r²SCAN-D4//ωB97X-D3(BJ) gives ion-pair dissociation of gaseous Ru(N2) into Ru⁻ and N2⁺ by electron impact (remark: not checked against measurements; an atom's spin-orbit lowering may be too small) a thermochemical threshold at 0 K of 15.68 eV.
LDA predicts that Ge-doped monoclinic Hf0.5Zr0.5O2 (P21/c) with 6.25% of cation sites substituted (lattice-matched to the polar phase's (111) plane under -1% biaxial strain, own minimum-energy orientation, cation disorder from a single Hf15Zr15Ge2O64 SQS) (remark: not checked against measurements; the monoclinic phase is strongly distorted) has an energy relative to the polar o-phase (Pca2_1) film of 7.1 meV per formula unit.
ωB97M-V/SMD//B3LYP-D4 gives the bond-cleaving attack of F⁻ in water on the Zr–N bond of Zr(OH)3-NH2 (a model cluster for an oxidized Zr nitride surface) (1 M etchant, 3 more waters treated explicitly, bond from the metal to the incoming group forms first) (remark: this method missed its lab check; the metal has fewer neighbors than in many solids, so may react far more easily than its film; the metal may hold too few waters; ωB97M-V's barriers on metals are below measured ones) a Δ‡G at 25 °C (greatest increase from the reactants or any preceding local minimum) of 39.1 kJ mol⁻¹ and a log10 of the reaction rate per bond in 1/s from the Eyring equation at 25 °C with 1 M etchant of 5.9.
r2SCAN predicts that a free-standing 0.83 nm diameter [100] nanowire of cubic rhodium (space group Fm-3m) (15-atom repeat unit, axial transport at 300 K) (remark: not checked against measurements; magnetic here, unlike the bulk, perhaps spuriously; functionals differ widely on its moments; a lower magnetic state may have been missed) has a ballistic conductance of 7.07 G₀, a G_ballistic/A of 1.01 ×10¹⁵ S/m², an area-normalized ballistic conductance relative to bulk of 0.424, a ratio of electrical conductivity to that of the bulk for a common constant relaxation time of 0.273 and a ratio of majority-spin to total ballistic conductance of 44 %.